According to r2SCAN+rVV10, the reaction O-AlEt2* + O3 → O-AlEt(OOOEt)* (oxidant's insertion; following O-H* + AlEt3 → O-AlEt2* + C2H6; the grafted Al is bonded to one O and one OH of the surface) on α-cristobalite SiO2(101) terminated by 4.9 non-geminal single silanol groups per nm² (1.63 nm² cell) has a length of the new Al-O bond in the product of 1.81 Å and a length of the new C-O bond in the product of 1.44 Å.
At the r2SCAN+rVV10 level, the reaction AlMe2(OiPr) → AlMe(OiPr)* + Me* (dissociative adsorption) on bare α-Al2O3(0001) (1.37 nm² cell) shows a length of the new Al-O bond in the product of 1.88 Å and a length of the new C-Al bond in the product of 1.98 Å.